{"formula": "GaSc3N4", "sg": "R-3m", "xc": "DD-RSH-CAM", "calculated smallest direct gap [eV]": 2.931}
{"formula": "CsCu3Se2", "sg": "P-3m1", "xc": "LDA", "calculated smallest direct gap [eV]": 1.530}
{"formula": "tetragonal Al2InPAs2", "sg": "I-4m2", "xc": "LDA", "calculated smallest direct gap [eV]": 1.226}
{"formula": "monoclinic PbAg2Br4", "sg": "C2/m", "case": "biaxially strained by +1.5% in the (010) plane, cell otherwise fixed", "xc": "HSE06", "calculated smallest direct gap [eV]": 3.660}
{"formula": "cubic ZrHf3O8", "sg": "P-43m", "xc": "DD-r²SCANH", "calculated smallest direct gap [eV]": 6.588}
{"formula": "TlLiCd3O4", "sg": "Cm", "xc": "HSE06", "calculated smallest direct gap [eV]": 2.249}
{"formula": "monoclinic BiHgOTe", "sg": "C2", "xc": "HSE06", "calculated smallest direct gap [eV]": 1.633}
{"formula": "rhombohedral Ti3Si4C7", "sg": "R3m", "case": "-1% (10-10) biaxial strain", "xc": "DD-r²SCANH", "calculated smallest direct gap [eV]": 1.898}
{"formula": "Li6S2Se", "sg": "I4/mmm", "case": "+1.5% biaxial strain in the (001) plane, other dimensions held", "xc": "TASK", "calculated smallest direct gap [eV]": 5.117}
{"formula": "Sr5Se4Te", "sg": "Immm", "case": "+3.6% uniaxial strain along [001], other dimensions held", "xc": "optB88-vdW", "calculated smallest direct gap [eV]": 2.398}
{"formula": "wolframite-type magnesium tungstate", "case": "biaxially strained by +2% in the (001) plane, cell otherwise fixed", "xc": "HSE06", "calculated smallest direct gap [eV]": 4.999, "energy relative to the unstrained structure [meV per atom]": 8.055, "mean in-plane stress σ_∥ (positive = tensile) [GPa]": 5.563, "experiment": "unstrained MgWO4 (wolframite, P2/c): band gap 4.06 eV (direct, optical absorption)"}
{"formula": "hexagonal GaBNAs", "sg": "P-6m2", "case": "-3% (0001) biaxial strain", "xc": "LC-ωPBE", "calculated smallest direct gap [eV]": 4.218}